| Crystal | Case | Functional | Remark | Result |
|---|---|---|---|---|
| α-cristobalite SiO2(101) at a hydroxyl coverage of 4.9 nm⁻² (one OH per silanol Si) | reaction O-H* + SiMe3(NHSiMe3) → O-SiMe2(NHSiMe3)* + CH4 (first ligand exchange), slab area 1.63 nm² per cell | r²SCAN+rVV10 | - | saddle-point distance R(H···C) of the bond formed in the reaction 1.24 Å; saddle-point distance R(Si···O) of the bond formed in the reaction 2.23 Å; TS bond length of the scissile O-H bond 1.41 Å; TS bond length of the scissile Si-C bond 2.20 Å; lower bound on the imaginary frequency of the transition state 565 1/cm |
| amorphous Si3N4, surface groups: 4.3 NH2/nm² + 4.3 NH/nm² | reaction N-H* + IiPr → N* and (IiPr·H)* (IiPr = 1,3-diisopropylimidazol-2-ylidene), simulation cell cross-section 2.33 nm² | r²SCAN+rVV10 | one patch of a glass that a learned potential made; the slab has a lower form | H–C separation at the saddle point for the bond that forms 1.35 Å; d_TS(N–H) of the bond cleaved in the reaction 1.39 Å; lower bound on the imaginary frequency of the transition state 1122 1/cm; zero-point energy difference between the transition state and the separated reactants -0.05 eV |